rhombohedral LaAlO3 (R-3c), Sr on La's site next to a vacancy of Al
functional: HSE06
remark: a level of Sr_La–v_Al may be missing
binding energy of the complex (Fermi energy at mid-gap, energy released on pairing): -0.39 eV
binding energy of the complex (Fermi energy at the conduction band edge, energy released on pairing): -0.39 eV

θ-Al2O3 (C2/m), Hf on Al's site next to a vacancy of O
functional: PBE0
binding energy of the complex (Hf_Al⁺¹ + V_O⁰ → (Hf_Al-V_O)⁺¹, energy released on pairing): 0.01 eV
binding energy of the complex (Hf_Al⁰ + V_O⁰ → (Hf_Al-V_O)⁰, energy released on pairing): 1.16 eV
binding energy of the complex (Hf_Al⁻¹ + V_O⁰ → (Hf_Al-V_O)⁻¹, energy released on pairing): 1.32 eV

2H-MoS2 (P63/mmc), Nb on Mo's site next to interstitial H
functional: HSE06
binding energy of the complex (Nb_Mo⁻¹ + Hᵢ⁺¹ → (Nb_Mo-Hᵢ)⁰, energy released on pairing): 0.51 eV

monoclinic ZrO₂ (P2₁/c, monoclinic), Oᵢ–Hᵢ center
functional: HSE06
binding energy of the complex (Fermi level at the host's own trapped hole's level, energy released on pairing): -0.17 eV

cubic diamond (C), P_C–As_C center
functional: HSE06
binding energy of the complex (Fermi energy at the valence band edge, energy released on pairing): -2.92 eV

ZrSiO₄ (I4₁/amd, tetragonal), La_Zr–La_Zr center
functional: HSE06
binding energy of the complex (La_Zr⁰ + La_Zr⁰ → (La_Zr-La_Zr)⁰, energy released on pairing): 0.41 eV
binding energy of the complex (La_Zr⁻¹ + La_Zr⁻¹ → (La_Zr-La_Zr)⁻², energy released on pairing): -0.26 eV

quartz-type GeO₂, Hᵢ–F_O center
functional: HSE06
remark: the host may rearrange around H_i(-1)
binding energy of the complex (Fermi energy at the conduction band edge, energy released on pairing): -0.27 eV

beta-Ga2O3 (C2/m), vacancy of O next to a vacancy of O
functional: HSE06
binding energy of the complex (V_O⁰ + V_O⁺² → (V_O-V_O)⁺², energy released on pairing): 0.50 eV
binding energy of the complex (V_O⁰ + V_O⁰ → (V_O-V_O)⁰, energy released on pairing): 0.14 eV

sinoite (Si₂N₂O), O_N–C_N center
functional: PBE0
binding energy of the complex (C_N⁰ + O_N⁺¹ → (C_N-O_N)⁺¹, energy released on pairing): 0.11 eV
binding energy of the complex (C_N⁻¹ + O_N⁻¹ → (C_N-O_N)⁻², energy released on pairing): -0.34 eV

Ge, Al_Ge–Al_Ge center
functional: HSE06
binding energy of the complex (Al_Ge⁻¹ + Al_Ge⁻¹ + 2 h⁺ → (Al_Ge-Al_Ge)⁰, energy released on pairing): -0.49 eV

α-quartz SiO₂ (P3₂21, trigonal), C_O–Al_Si center
functional: r2SCAN
remark: Al_Si–C_O(-3) is lower with its parts further apart; Al_Si–C_O(-3) may not be converged
binding energy of the complex (Al_Si⁻¹ + C_O⁻² → (Al_Si-C_O)⁻³, energy released on pairing): -2.21 eV

baddeleyite-type HfO₂, C_O–Ba_Hf center
functional: r2SCAN
remark: the host may rearrange around Ba_Hf–C_O(+6); Ba_Hf–C_O(+6) may not be converged; the host may rearrange around Ba_Hf(0); the host may rearrange around C_O(+6); C_O(+6) may not be converged
binding energy of the complex (Ba_Hf⁰ + C_O⁺⁶ → (Ba_Hf-C_O)⁺⁶, energy released on pairing): 1.90 eV

Si, B_Si–Al_Si center
functional: HSE06
binding energy of the complex (Fermi energy at the valence band edge, energy released on pairing): 0.24 eV
binding energy of the complex (neutral defects, energy released on pairing): 0.24 eV

zinc-blende BAs, C_As–Be_B center
functional: HSE06
binding energy of the complex (Fermi energy at mid-gap, energy released on pairing): -0.13 eV
binding energy of the complex (Fermi energy at the conduction band edge, energy released on pairing): -0.13 eV